| formula | system | method | remark | result |
|---|---|---|---|---|
| dimerized Si(100) (2×1) fully covered by OH/H pairs, one per dimer, with the OH groups in line along one side of the row | Al atom (bonded to C and 2 Cl, and to O of the surface) of intact adsorbed AlMeCl2, surface concentration Γ = 0.85 nm⁻² | r2SCAN+rVV10 | the surface is metastable, as it has a lower form | bond length Al-C 1.93 Å; shortest bond length Al-Cl 2.14 Å; longest bond length Al-Cl 2.17 Å; bond length Al-O (to the surface) 1.86 Å; height above the adsorbate-free surface's top heavy atom 1.4 Å |
| clean (010) face of orthorhombic NiSi (Pnma, shortest axis b) | Al atom (bonded to 2 C, and to Si of the surface) of intact adsorbed AlHMe2, surface concentration Γ = 0.89 nm⁻² | r2SCAN+rVV10 | the thin slab distorts; the surface is metastable, as it has a lower form; partly dissociated, with a bond stretched by over 18%; at best metastable, as a reacted form is lower | bond length Al-C 1.96 Å; bond length Al-Si (to the surface) 2.49 Å; height above the adsorbate-free surface's top heavy atom 2.3 Å |